Computed values

[Boltzmann transport at a constant relaxation time (r2SCAN's bands fitted to HSE06's, with spin-orbit coupling)] Li3Ti8Co3Ni6Sn8 in R3m, temperature: 600, bands: hse06: Seebeck coefficient without doping at 600 K = -244 μV/K
[r2SCAN+DMFT at 600 K with no U on the anions and a fixed double counting, paramagnetic, from the conductivity under 0.5 eV] MnFeAs2 in No. 12, double counting: fixed, bands: r2scan, kelvin: 600, wavelength: 5000: plasma energy of the conductivity under 0.5 eV by DMFT = 3.87 eV
[HSE06] Cs2SrSiS4 in No. 14: computed least direct gap = 4.58 eV, computed band gap with spin-orbit coupling = 4.56 eV
[Boltzmann transport at a constant relaxation time (r2SCAN's bands fitted to HSE06's, with spin-orbit coupling)] Ca2RuPdH6 in No. 225, temperature: 600, bands: hse06: Seebeck coefficient without doping at 600 K = 183 μV/K
[r²SCAN] MnBe2 in Fd-3m: volume = 9.4 Å³ per atom
[phonons at Γ and the response to a field (r2SCAN)] beta-Ga2Se3: static permittivity, as AMSET was given it = 10.5, polar phonon's effective energy = 25 meV
[r2SCAN+U] V2SiO4 in No. 227, temperature: 300: share of the heat-carrying phonons' scattering that is by four-phonon collisions at 300 K by the Boltzmann equation in r2SCAN+U = 8.3 %, free path beyond which half of the heat is carried at 300 K by the Boltzmann equation in r2SCAN+U = 94.2 nm
[r²SCAN] YTaRu4Ge2 in No. 123: net magnetic moment = 0.00 μB per atom
[HSE06] Ga4V2O11 in P213: computed band gap = 4.28 eV
[HSE06] KLuO2 in No. 166: computed least direct gap = 5.45 eV, computed band gap with spin-orbit coupling = 5.40 eV
[r²SCAN] Bi8TiF6 in No. 1: density = 7.76 g/cm³, energy above competing phases = 75 meV/atom, cohesive energy = 3.49 eV/atom
[r²SCAN] Tl2Mg2(SO4)3 langbeinite, (1 1 0) surface (remark: may be polar): surface energy = 0.69 J/m²